First-principles data

a photodiode's simulation (drift-diffusion, with HSE06's gap and AMSET on r2SCAN's bands) run on Y3AlO6 [Cmc2_1] finished: bandwidth-efficiency product = 0.00 GHz, quantum efficiency at 213 nm = 0.00 %